intermetallic YScIn$_6$ [P4/mmm], point defect Pb$_\text{In}$ (next to 8 In and 4 Y), 1 in 24 | HSE06 | ΔE$_{sub}$: 0.24 eV
NiAs-type SnCu, point defect Ga$_\text{Sn}$, 1 in 16 | PBEsol | ΔE$_{sub}$: 0.12 eV
InSb-IV [Cmcm], Y substituting for In (site 1 of 2), 1 in 12 | PBEsol | ΔE$_{sub}$: -1.83 eV
C15 TaCo2 [Fd-3m], Ir substituting for Co, 1 in 16 | PBEsol | ΔE$_{sub}$: -0.24 eV
ordered Sc$_5$Sb$_{1.5}$As$_{1.5}$ [P-62m], point defect Sn$_\text{As}$, 1 in 6 | HSE06 | ΔE$_{sub}$: 1.01 eV
double perovskite Ba$_2$UZnO$_6$, point defect Os$_\text{U}$, 1 in 4 | r2SCAN | ΔE$_{sub}$: 8.78 eV
ordered AlP$_{0.5}$As$_{0.5}$ [C222], point defect Te$_\text{As}$ (site 1 of 2), 1 in 12 | r2SCAN (remark: doubtful) | ΔE$_{sub}$: 1.29 eV
Ga7Te10 [R32], In substituting for Ga (site 1 of 3), 1 in 14 | SevenNet-l3i5 (machine-learned potential) | ΔE$_{sub}$: 0.06 eV
ordered Hf$_{0.25}$Ti$_{0.75}$O$_2$ [Immm], point defect S$_\text{O}$ (site 2 of 3), 1 in 32 | PBEsol | ΔE$_{sub}$: 4.34 eV
Pb3Sn2S2Se3 [R3m], Te substituting for S (next to 6 Pb), 1 in 8 | r2SCAN | ΔE$_{sub}$: 0.60 eV
Fe4Co2Pt5Ni5 [Amm2], Ga substituting for Pt (next to 2 Co, 4 Fe, 2 Ni and 4 Pt), 1 in 10 | PET-OMat-S (machine-learned potential) | ΔE$_{sub}$: -0.47 eV
Ba$_2$GeAs$_2$ [P2$_1$/c], point defect Se$_\text{As}$ (site 2 of 2), 1 in 16 | AM05 (remark: doubtful: it includes the strain energy of another functional's geometry) | ΔE$_{sub}$: -0.79 eV
ZnGa2SSe3 [P1], Hg substituting for Zn, 1 in 5 | PET-OMat-S (machine-learned potential) | ΔE$_{sub}$: 1.12 eV
scandium silver germanide (ScAgGe) [P-6m2], point defect Al$_\text{Ge}$, 1 in 12 | SG4 (remark: doubtful: it includes the strain energy of another functional's geometry) | ΔE$_{sub}$: 0.33 eV
yttrium boride (YB$_6$) [Pm-3m], point defect P$_\text{B}$, 1 in 48 | HSE06 (remark: doubtful: it includes the strain energy of another functional's geometry) | ΔE$_{sub}$: 3.59 eV
cadmium mercury zinc sulfide (CdHg$_2$Zn$_3$S$_6$) [P3m1], point defect Ga$_\text{Zn}$ (site 2 of 3), 1 in 9 | r2SCAN (remark: doubtful) | ΔE$_{sub}$: 1.31 eV
Ca2LaTaO6 [R-3], Zr substituting for Ta, 1 in 7 | PBEsol | ΔE$_{sub}$: 1.64 eV
indium gallium aluminum antimonide (InGa$_2$AlSb$_4$) [I-42m], point defect B$_\text{Al}$, 1 in 5 | rSCAN (remark: doubtful: it includes the strain energy of another functional's geometry) | ΔE$_{sub}$: 1.87 eV
NaScP$_2$S$_6$ [Fdd2], point defect Bi$_\text{S}$ (site 2 of 3), 1 in 24 | HSE06 | ΔE$_{sub}$: 2.61 eV
Cs2PoI6 [Fm-3m], Bi substituting for Po, 1 in 4 | LDA (remark: doubtful: it includes the strain energy of another functional's geometry) | ΔE$_{sub}$: -0.15 eV
ZrNb$_3$C$_2$N$_2$ [P4/mmm], point defect Pb$_\text{Zr}$, 1 in 4 | OFR2 (remark: doubtful: it includes the strain energy of another functional's geometry) | ΔE$_{sub}$: 7.50 eV
cubic Na$_3$PSe$_4$, point defect Sb$_\text{Se}$, 1 in 16 | SevenNet-l3i5 (machine-learned potential) | ΔE$_{sub}$: 1.49 eV
strontium tin oxide (Sr$_3$Sn$_2$O$_7$) [Cmcm], point defect Au$_\text{Sn}$, 1 in 4 | r2SCAN (remark: doubtful: the cell's symmetry or starting geometry may have kept it from a lower structure) | ΔE$_{sub}$: 6.52 eV
1T-TaS2 [P-3m1], Sb substituting for Ta, 1 in 9 | HSE06+D3(BJ) | ΔE$_{sub}$: 2.90 eV